DFT results

crystal, system, method, ECN of Mg, mean bond length at Mg sites [Å], ECN of Hf, mean bond length at Hf sites [Å], ECN of O, mean bond length at O sites [Å]
"magnesium-doped HfO2 in the polar Pca2_1 phase, Mg on 3.12% of cation sites with compensating V_O on 1.56% of O sites", "(001) thin film under 0% biaxial strain, one quasirandom Hf31MgO63 supercell", r2SCAN+rVV10, 5.6, 2.106, 6.7, 2.128, 3.4, 2.127